{"formula": "Ba3Ag9Au2", "sg": "Immm", "xc": "r²SCAN", "E_form [eV atom⁻¹]": -0.26}
{"formula": "BaMgZn2Ga2", "sg": "P-3m1", "xc": "r²SCAN", "reflectance at 450 nm [%]": 63, "reflectance at 550 nm [%]": 58, "reflectance at 633 nm [%]": 56, "reflectance at 650 nm [%]": 54}
{"formula": "strontium niobium oxide SrNb5O8", "sg": "P4/m", "xc": "r²SCAN", "elastic tensor component C16 [GPa]": -2.6}
{"formula": "BiSb2As", "sg": "R3m", "xc": "HSE", "calculated bandgap [eV]": 0.00}
{"formula": "Li3TcH7", "sg": "P1", "xc": "r²SCAN", "net spin moment [Bohr magnetons per atom]": 0.00}
{"formula": "ordered Rb0.5Li0.5F", "sg": "C2/c", "xc": "r²SCAN", "per-atom electron population of the occupied Rb(4p) states": 6.0, "normalized first moment of the occupied Rb 4p projected density of states about the VBM [eV]": -7.18, "per-atom electron population of the occupied F(2p) states": 5.9, "normalized first moment of the occupied F 2p projected density of states about the VBM [eV]": -0.61}
{"formula": "Cu2CdSnSe2S2", "sg": "C2", "xc": "r²SCAN", "splitting of the top two valence bands [eV]": 0.01}
{"formula": "Mn3(PO4)2 (manganese(II) orthophosphate)", "sg": "P21/c", "xc": "r2SCAN+U", "G-modulus [GPa]": 37.7, "Young's modulus (Y) [GPa]": 99.0, "negative ratio of transverse to axial strain": 0.31, "crystal density [g/cc]": 3.67, "bulk modulus [GPa]": 83.5, "universal anisotropy index A^U": 0.63, "observed": "Mn3(PO4)2 (phase not stated): density 3.798 g/cm³ (X-ray cell)"}
{"formula": "AmS", "sg": "Fm-3m", "xc": "r²SCAN", "small-sphere absorption in water over the 400–700 nm range [μm²/μm³]": 20, "small-sphere absorption in water over the 700–1350 nm range [μm²/μm³]": 9.1}
{"formula": "lithium neptunium beryllium hydride LiNpBe2H8", "sg": "P-3m1", "xc": "r²SCAN", "Np spin moment magnitude (with SOC) [μ_B]": 3.15, "net spin magnetic moment including spin–orbit interaction [μB per formula unit]": 3.89}
{"formula": "scandium titanium nickel silicide ScTiNiSi2", "sg": "C2/m", "xc": "r²SCAN", "elastic tensor component C11 [GPa]": 265, "elastic tensor component C12 [GPa]": 87.6, "elastic tensor component C13 [GPa]": 83.5, "elastic tensor component C22 [GPa]": 258, "elastic tensor component C23 [GPa]": 102, "elastic tensor component C33 [GPa]": 245}
{"formula": "RbLiTlBi intermetallic", "sg": "R3m", "xc": "r2SCAN+rVV10", "electron effective mass m* [m₀]": 0.27}